Simulation summary

With r²SCAN+rVV10, we obtain for SiCl4 adsorbed on bare TiN(111), ending in Ti (coverage 1.08 per nm², intact) (remark: the slab's magnetism is unchecked; the slab's magnetism is probably much exaggerated; at best metastable, as a reacted form is lower in r2SCAN+rVV10) a surface distortion energy of 0.05 eV, a ΔE<sub>def</sub> of the adsorbate of 0.08 eV, an adsorbate-surface interaction energy E<sub>int</sub> at the adsorbed geometry of -0.97 eV, a nonlocal dispersion component of E<sub>ads</sub> of -0.48 eV, an adsorption ΔZPE of -0.01 eV and an ω<sub>max</sub> of the adsorbate (harmonic) of 563 cm-1.

Calculations on AlMe2(OiPr) adsorbed on bare α-quartz SiO2(0001), closed by siloxane bridges (coverage 0.70 × 10¹⁴ cm⁻², molecular state) with r²SCAN+rVV10 yield a surface distortion energy of 1.65 eV, a ΔE<sub>def</sub> of the adsorbate of 0.58 eV, an adsorbate-surface interaction energy E<sub>int</sub> at the adsorbed geometry of -3.30 eV and a nonlocal dispersion component of E<sub>ads</sub> of -0.51 eV.